Simulation summary

| formula | system | functional | remark | +2/0 trap level above the GaN valence band edge [eV] |
|---|---|---|---|---|
| an O vacancy near the interface of SiO2 on the polar faces of GaN | 4.4 Å into the amorphous SiO2 from interface 1, the Ga face, (0001), of GaN against SiO2, at a site bonded to 2 Si | TASK | one site in one model; one charge is only metastable; the defect moves or rebonds away from this site; not converged with the cell's size; the same calculation in HSE06 missed its lab check | 3.56 |